Simulation summary

Q: What does binary-encounter-Bethe (BEB) theory on G0W0 levels//ωB97X-D3(BJ) give for gaseous Hf(OMe) (name: methoxohafnium) (remark: not checked against measurements)?
A: The total electron impact ionisation cross-section at 50 eV is 11.7 Å², the total electron impact ionisation cross-section at 70 eV is 11.7 Å², the total electron impact ionisation cross-section at 100 eV is 10.9 Å², the total electron impact ionisation cross-section at 200 eV is 8.38 Å², the total electron impact ionisation cross-section at 500 eV is 4.84 Å² and the total electron impact ionisation cross-section at 1000 eV is 2.92 Å².